Calculated properties

interstitial H in amorphous In-Ga-O with an In/Ga atomic ratio of 2/1, mean across samples by r2SCAN + transition-state theory (remark: a learned potential made the glass; the activation energy is too high, to judge by measurements) => activation energy for defect diffusion (charge +1, 100–400 °C) 1.30 eV